DFT (r2SCAN) predicts that RaFeCm₂S₅ in I4cm, no. 108 has a total magnetization of 10 μB per formula unit and a magnetic polarization J of 0.56 T.
DFT (r2SCAN) gives Rb₄CmF₁₀ in P1̄, no. 2 a total magnetization of 4 μB per formula unit and a magnetic polarization J of 0.16 T.